* Mg4ZrGeO8 (space group C2/m): rigid-ion Morse (force field) B_0 151 GPa
* Tl₂Te₅ (space group I4/m): PET-OMat-S (machine-learned potential) B_0 18 GPa
* CuCrS2 (space group R-3m): PET-OMat-S (machine-learned potential) B_0 76 GPa
* LiCuZr4S8 (space group F-43m): SevenNet-l3i5 (machine-learned potential) B_0 74 GPa
* Ti₃W₃Al₂C₄ (space group P3̄m1): PBE B_0 207 GPa
* SnGe₂WO₈ (space group Cmm2): PET-MAD-S 1.6 (machine-learned potential) B_0 196 GPa
* CuAu-ordered InGaP₂ (space group P4̄m2): MACE-MPA-0 (machine-learned potential) B_0 74 GPa
* CuFe5Pt2 (space group Cmmm): MACE-MPA-0 (machine-learned potential) B_0 172 GPa
* TiIrCoNi (space group Pmmm): SevenNet-l3i5 (machine-learned potential) B_0 193 GPa
* TaNbN₂ (space group Pmm2): PBE B_0 323 GPa
* FeCo₂Ni (space group R3̄m): PET-OMat-S (machine-learned potential) B_0 142 GPa
* alpha′-Ag₃In: r²SCAN B_0 93 GPa
* Zr₃NiSi₄ (space group Pm): SevenNet-0 (machine-learned potential) B_0 141 GPa
* MgZnO₂ (space group Pmn2₁): MACE-MPA-0 (machine-learned potential) B_0 108 GPa
* TaNbP₂ (space group P6̄m2): PBEsol B_0 193 GPa
* In₂Ga₃AlSb₆ (space group P3m1): r²SCAN B_0 49 GPa
* In₄SeS₃ (space group P3m1): PET-OMat-S+D3(BJ) (machine-learned potential) B_0 30 GPa
* In3Ga3PAs5 (space group Pmm2): PET-OMat-S (machine-learned potential) B_0 54 GPa
* FeAu₂Ni (space group P4/mmm): EAM (force field) B_0 146 GPa
* SrCdPCl (space group Pmm2): PBE B_0 33 GPa
* Mo₃SnS₅Se₃ (space group P3m1): PET-OMAD-S+D3(BJ) (machine-learned potential) B_0 68 GPa
* hcp La (space group P63/mmc), started as hcp: PBEsol B_0 27 GPa; vs lab value: La (α, dhcp, P63/mmc): bulk modulus = 27.9 GPa
* In₄As₃P (space group P4̄3m): GFN1-xTB (tight binding) B_0 56 GPa
* SnPbGe2 (space group P-4m2): RPBE B_0 36 GPa
* Pb₃SSe₂ (space group P3̄m1): LDA B_0 59 GPa
* In₂Al₂P₃As (space group Pm), in the unit cell of In₂Al₂P₃Sb: MACE-MPA-0 (machine-learned potential) B_0 61 GPa
* GaAlAs₂ (space group Pmn2₁), in the unit cell of GaAlP₂: PBE B_0 107 GPa
* CuGaSeTe (space group P3m1): PET-MAD-S 1.6 (machine-learned potential) B_0 54 GPa
* Ti₂PtAg (space group P4/mmm): PET-OMat-S (machine-learned potential) B_0 134 GPa
* SrScGeH (space group P6̄m2): PBE B_0 49 GPa
* TaNbSb₂ (space group Pc): PBEsol B_0 143 GPa
* CoRh (space group Cmcm): PBEsol (remark: not the ground state) B_0 233 GPa